Calculated properties

Task: estimate the RPBE on r²SCAN geometries result for Zr-site Y in amorphous Ni50Zr50 (mean over sites) (remark: not checked against measurements; a learned potential made the glass; only 2 sites gave a value).
Answer: substitutional defect formation energy (bulk Y and bulk Zr reservoirs) 0.39 eV

Q: What does r2SCAN meta-GGA give for interstitial Au in ZrSiO4 [I41/amd] (remark: the guest may have taken a host atom's site)?
A: The QTAIM charge of the Au atom with the defect in the -1 charge state is -0.60 e.

Task: estimate the RPBE on r²SCAN geometries result for the recoil ejection of S2MoF3 from the surface of F-dosed single-layer MoS2, 2.9 F per nm² (kick along the outward normal to the group S2MoF3 as a whole, which has 2 S-Mo bonds to the surface and whose S lies 3.93 Å below the highest atom, 1.40 nm² cell at 0 K) (remark: not checked against measurements).
Answer: neutral S2MoF3 removal energy at frozen geometry 2.13 eV

Q: What does RPBE-D3//r²SCAN+rVV10 give for CF2 on α-quartz SiO2(0001) with 9.7 F per nm² (coverage 0.70 per nm², reacted: CF3 (with F from the surface, on Si)) (remark: not checked against measurements; other products may be lower)?
A: The energy of reactive adsorption from the gas phase, negative for exothermic adsorption is -0.57 eV.

Task: estimate the r²SCAN + Kubo-Greenwood on PBEsol geometries result for randomly placed S atoms on Al sites in NiAl [Pm-3m] (2.8 per 100 lattice sites, or 6% of the Al sites, atoms at rest, averaged over directions).
Answer: residual electrical resistivity 22.5 μΩ-cm and concentration-normalised residual resistivity of the defects 8.0 μΩ cm per % of sites

Q: What does r2SCAN meta-GGA give for C-on-Si substitution at the tetragonal-MoSi2(110)/α-quartz-SiO2(0001) coincidence interface, O-terminated on the SiO2 side (one solute atom per 1.59 nm², matched at 9:7 surface cells, rotated by 19°, SiO2 strained by 4.4% and 4%) (remark: not checked against measurements; an idealized interface, with no sites tried inside the SiO2; the partner has distorted; the solute relaxes over 1 Å off that site)?
A: The E_seg,min (from a substitutional site in bulk MoSi2, negative if bound) is -2.29 eV.

Q: What does transition-state theory on RPBE//r²SCAN+rVV10 give for the reaction O-ZrCl3* + H2O → O-ZrCl2(OH)* + HCl (co-reactant's ligand exchange; following O-H* + ZrCl4 → O-ZrCl3* + HCl; the grafted Zr is bonded to one O and one OH of the surface) on non-crystalline HfO2 bearing 6.7 surface OH groups per nm² (1.19 nm² cell) (remark: r2SCAN+rVV10 missed its lab check on barriers; a higher saddle may lie on the way; one patch of a glass that a learned potential made; the barrier may be largely the molecule's release from another site; the saddle may be that of another motion)?
A: The log10 of the barrier-crossing rate in s⁻¹ per vacant site from the gas phase at 200 °C and 1 Torr is -0.7, the log10 of the barrier-crossing rate in s⁻¹ per vacant site from the gas phase at 300 °C and 1 Torr is 0.3, the log10 of the barrier-crossing rate in s⁻¹ per vacant site from the gas phase at 400 °C and 1 Torr is 0.9, the common logarithm of the rate coefficient in s⁻¹ for reaction from the adsorbed state at T = 100 °C is 4.8, the common logarithm of the rate coefficient in s⁻¹ for reaction from the adsorbed state at T = 200 °C is 7.1 and the common logarithm of the rate coefficient in s⁻¹ for reaction from the adsorbed state at T = 300 °C is 8.6.

Q: What does GGA-PBEsol give for the band of the symmetric C-H stretch of CH3 bonded to C (one mode per cell) at the reacting site after the step O-H* + ZnEt2 → O-ZnEt* + C2H6 on amorphous InGaZnO4 surface carrying 6.9 × 10¹⁴ OH/cm² (1.2 nm² cell) (remark: one small patch, and a learned potential made the glass; the product may have lower forms)?
A: The avg. bond length (stretching bonds) is 1.106 angstrom.